We ran derived from G0W0 with the Bethe-Salpeter equation (from r2SCAN) on LiLa2NbO6 (space group R-3) and found that its calculated absolute difference between the optical band gap and 5.2 eV is 0.36 eV.
When NaAlSeCl2 (space group Ima2) is calculated with derived from G0W0 with the Bethe-Salpeter equation (from r2SCAN), the calculated absolute difference between the optical band gap and 5.2 eV is 0.25 eV.